CdTe (cadmium telluride), Ru replacing Cd, q = +2 by r2SCAN => q_Bader(Te) for one atom 2.5 Å from the defect center -0.35 e, 3-atom average of the Te net atomic charge (Bader) at 2.6 Å from the defect center -0.35 e, 12-atom average of the Cd net atomic charge (Bader) at 4.6 Å from the defect center 0.59 e